Computed values

1. amorphous In-Ga-Zn oxide (In:Ga:Zn = 2:1:3), hydroxyl's O at interstitial H (charge +1): r2SCAN (remark: such values missed their lab check; a learned potential made the glass; some sites include a lasting rearrangement of the glass) mean abs(C_Q) of ¹⁷O over 5 sites coordinated by 1 In, 1 Ga and 1 Zn 5.47 MHz, absolute value of C_Q(¹⁷O), averaged over the 5 sites with 1 In + 2 Zn coordination 4.73 MHz, mean ¹⁷O abs(C_Q), 5 sites bonded to 3 Zn 4.70 MHz